First-principles data

[r²SCAN+rVV10] α-cristobalite SiO2(101) surface with 4.9 single silanol groups/nm², reaction OH* + tBuOH → OtBu* + H2O (surface group's replacement), lateral cell size 1.63 nm² (remark: not checked against measurements): energy barrier relative to the adsorbed reactants = 1.54 eV, barrier height measured from the separated reactants = 0.57 eV, reverse barrier height measured from the adsorbed product state = 1.35 eV
[rev-vdW-DF2//r²SCAN+rVV10] NH2/OH/NH-terminated a-Si2N2O (1.7, 3.4 and 3.4 groups/nm², respectively), etch step (*NH)(*O)SiF2 + HF(g) + HF(g) → (*NH)SiF3 + *OH + HF(g) (HF breaking the Si-O back bond, with a second HF as the proton's relay; once the site has reacted with 1 HF), reacting Si with initial Si–F 1.58, 1.60 Å, Si–O 1.62 Å and Si–N 1.68 Å, 1.62 Å bond cleaved, 1.18 nm² supercell (remark: r2SCAN+rVV10 missed its lab check on barriers; a higher saddle may lie on the way; a proton is already shared or passed in the adsorbed state; its edge-sharing tetrahedra may be unusually reactive; one patch of a glass that a learned potential made; one site of one small amorphous model; the saddle covers only a later part of the step; the surface is metastable, as it has a lower form): activation barrier relative to the adsorbed reactants = 1.80 eV
[RPBE//r²SCAN+rVV10] Si(111):H with one H per top Si, etch step (*Si)2SiF2 + HF(g) + NH3(g) → (*Si)SiF3 + *SiH + NH3(g) (HF breaking the Si-Si back bond, with NH3 as the proton's relay; once the site has reacted with 1 HF), A = 1.15 nm² per surface cell (remark: r2SCAN+rVV10 missed its lab check on barriers): activation barrier relative to the adsorbed state = 1.16 eV
[HSE06-D3(BJ)//r²SCAN+rVV10] clean amorphous Al2O3 surface, etch step *AlCl + HCl(g) → *AlCl-Cl + H (on 1 Cl) (HCl splitting its H-Cl bond; once the site has reacted with 1 HCl), Al site with starting neighbours O 1.71 Å, O 1.79 Å, O 1.82 Å, Cl 2.11 Å, cell area 1.11 nm² (remark: not checked against measurements; a lower path may exist; one patch of a glass that a learned potential made): activation barrier relative to the adsorbed reactants = 0.89 eV, energy of the transition state with respect to the infinitely separated reactants = 0.33 eV